Formula, Space group, System, Functional, Result, observed
AlSb (aluminium antimonide), -, "chlorine-for-antimony substitution (ClSb), 1 in 16", HSE, calculated max. energy gap near EF 1.082 eV; calculated E_LUMO − E_HOMO 0.337 eV, undoped AlSb (F-43m): band gap 1.58 eV (indirect)
CsPbTlBr₆(112̄0) slab, P312, 3.8 Å film, r2SCAN+rVV10, calculated smallest direct gap 2.256 eV, -